First-principles data

zirconium silicon strontium oxide glass (Zr0.6Si0.27Sr0.13O1.87) by r2SCAN+rVV10 (remark: a learned potential made the glass) → dens. 4.539 g cm⁻³, elastic modulus (E) 108 GPa, mean cation coordination number 5.84, average bond length d_avg 2.113 Å, ΔE_form -3.45 eV atom⁻¹
amorphous Hf39Al32Zr29 oxide by r2SCAN with HSE06's shift (remark: a learned potential made the glass) → calculated Eg (Tauc) 5.35 eV, n (λ = 633 nm) 2.025
Fe-P-B-Si glass (11 at.% P, 10 at.% B and 9 at.% Si, balance Fe) by r²SCAN (remark: a learned potential made the glass) → dens. 6.870 g cm⁻³, average coordination number Z 11.9, average bond length d_avg 2.503 Å, ΔE_form -0.0957 eV atom⁻¹
tin gallium zinc oxide glass (Sn0.4Ga0.38Zn0.22O1.59) by r2SCAN with HSE06's shift (remark: a learned potential made the glass) → calculated Eg (Tauc) 2.50 eV, n (λ = 633 nm) 1.986
indium gallium zinc aluminum oxide glass (In0.67Ga0.14Zn0.11Al0.08O1.445) by r2SCAN with HSE06's shift (remark: a learned potential made the glass) → n (λ = 633 nm) 2.064
tin indium hafnium zinc oxide glass (Sn0.51In0.23Hf0.17Zn0.09O1.795) by r²SCAN (remark: a learned potential made the glass) → dielectric constant κ (static) 15.0
Se-S-Sb glass (26 at.% S and 24 at.% Sb, balance Se) by r²SCAN (remark: a learned potential made the glass) → dielectric constant κ (static) 18.1
indium magnesium tin hafnium oxide glass (In0.35Mg0.29Sn0.23Hf0.13O1.535) by r²SCAN (remark: a learned potential made the glass) → dielectric constant κ (static) 15.5
Te-Ge glass (27 at.% Ge, balance Te) by r2SCAN with HSE06's shift (remark: a learned potential made the glass) → n (λ = 1550 nm) 4.299
SiN0.235 glass (2.563 g/cm3) by r²SCAN (remark: a learned potential made the glass) → dielectric constant κ (static) 16.0
S-As-Se glass (23 at.% As and 8 at.% Se, balance S) by r2SCAN with HSE06's shift (remark: a learned potential made the glass) → n (λ = 1550 nm) 2.317
IGZO glass (Zn:In:Ga = 43:33:24) by r2SCAN+rVV10 (remark: a learned potential made the glass) → dens. 6.012 g cm⁻³, elastic modulus (E) 100 GPa, mean cation coordination number 4.74, average bond length d_avg 2.039 Å, ΔE_form -1.74 eV atom⁻¹